First-principles data

arsenic-doped silicon cluster model SiF3–AsH2 undergoing Si–As bond cleavage by HF2⁻ (aq), 3 further explicit waters, etchant at 1 mol/L, associative path / PBE0-D3(BJ)/SMD//B3LYP-D4 (remark: this method missed its lab check) / free-energy difference at 25 °C (first intermediate, an adduct, minus separated reactants): -6.4 kJ mol⁻¹ / G_rel of the second TS (H transfer and Si–F bond formation, 25 °C, zero at the isolated reactants): 18.1 kJ mol⁻¹ / relative Gibbs energy of the adduct INT2 (25 °C, separated reactants as zero): 0.9 kJ mol⁻¹ / Gibbs free energy of the third transition state (Si–As cleavage with 2 H transfers) relative to the separated reactants at 25 °C: 6.2 kJ mol⁻¹ / Gibbs free energy of the product complex relative to the separated reactants at 25 °C: -97.2 kJ mol⁻¹
wet-etch step in which HBr in water breaks the Ga-P bond of the GaP cluster model GaCl2(H2O)-PH2, 3 further explicit waters, etchant at 1 mol/L, its parts already together, a path on which the metal first binds the new group / r2SCAN-D4/SMD//B3LYP-D4 (remark: this method missed its lab check; includes the metal's uptake of water; the metal may hold too few waters) / Gibbs energy of I1 relative to the free reactants, with the bond whole and no new non-water group on the metal, at 25 °C: -4.2 kJ mol⁻¹
wet-etch step in which aqueous NH2O⁻ breaks the SiF2-Si bond on a Si(100)-like edge of the H-capped Si10 cage, 3 further explicit waters, etchant at 1 mol/L, associative path / ωB97M-V/C-PCM//B3LYP-D4 (remark: this method missed its lab check) / free-energy difference at 25 °C (first intermediate, an adduct, minus separated reactants): -55.6 kJ mol⁻¹ / ΔG(separated reactants → transition state 2) for forming the Si–O bond at 25 °C: -21.9 kJ mol⁻¹ / relative Gibbs energy of the adduct INT2 (25 °C, separated reactants as zero): -29.3 kJ mol⁻¹ / ΔG(INT3, adduct) vs. separated reactants at 25 °C: -60.3 kJ mol⁻¹ / Gibbs free energy of INT4 relative to the separated reactants (bond broken, new group on the centre) at 25 °C: -68.6 kJ mol⁻¹ / relative Gibbs energy of TS5 (H transfer, 25 °C, separated reactants = 0): -58.0 kJ mol⁻¹
cleavage of the Si–Si bond in the Si cluster model SiH(SiH3)2-SiH3 by aqueous OH⁻, 3 further explicit waters, etchant at 1 mol/L, associative path / ωB97M-V/C-PCM//B3LYP-D4 (remark: this method missed its lab check) / free-energy difference at 25 °C (first intermediate, an adduct, minus separated reactants): 30.1 kJ mol⁻¹ / ΔG(TS2, Si–Si cleavage) vs. separated reactants at 25 °C: 48.9 kJ mol⁻¹